Computed values

tetragonal Ti-Cu-Ga compound Ti3Cu2Ga(110) surface (P4/mmm), 3.9-Å-thick slab by PBEsol => work function 3.9 eV